Computed values

formula & space group & case & method & remark & result \\
\hline
SrClBr & R-3m & -1% biaxial strain in the (11-20) plane & DFT-PBEsol & - & energy relative to the unstrained cell 0.890 meV/atom; mean in-plane stress, positive in tension -0.485 GPa \\
ScAu5 & P-62m & - & OFR2 & doubtful: the average over energy may be far from the value at the Fermi level itself, and can even change the other way & density of states within about 0.2 eV of the Fermi level 0.502 states/eV per atom \\
Mg$_{3}$BeSe$_{2}$Te$_{2}$ & Pmm2, #25 & - & r2SCAN+rVV10 & - & formation energy -1.0 eV/atom \\
SnKH & Ama2, #40 & - & DFT-r2SCAN & - & lowest optical phonon at the zone centre (negative if imaginary) 40.45 cm⁻¹ \\
TaScP$_{2}$ & R$\bar{3}$m, #166 & - & DFT-r2SCAN & - & lowest optical phonon at the zone centre (negative if imaginary) 127.2 cm⁻¹ \\
PtBaTl$_{2}$O$_{4}$ & I$\bar{4}$m2, #119 & - & optB88-vdW & - & calculated band gap 0.0 eV \\
ScKTe$_{2}$ & P$\bar{3}$m1, #164 & - & DFT-HSE06 & - & calculated smallest direct gap 2.066 eV \\
Ag2WS4 & I-42m & +1% uniaxial strain along [100] & r2SCAN+rVV10 & without LO-TO splitting & highest zone-center phonon 452 cm-1 \\
ScCsS$_{2}$ & R3m, #160 & - & DFT-r2SCAN & - & volume 26 Å³/atom \\
VW3 & P4/mmm & - & DFT-r2SCAN & - & density of states within about 0.2 eV of the Fermi level 0.362 states/eV per atom; mean Fermi velocity 7.219 10⁵ m/s; Drude plasma energy (mean over directions) 6.491 eV; Drude plasma energy (in the basal plane) 6.425 eV; Drude plasma energy (along c) 6.620 eV; resistivity times mean free path, ρλ (mean over directions) 10.48 10⁻¹⁶ Ω m² \\
Bi$_{3}$Y$_{4}$Sb & Cmmm, #65 & - & DFT-r2SCAN & - & formation energy -1.2 eV/atom \\
Mo$_{2}$VNb & F$\bar{4}$3m, #216 & - & DFT (LDA) & - & density of states within about 0.2 eV of the Fermi level 0.686 states/eV per atom; mean Fermi velocity 6.723 10⁵ m/s \\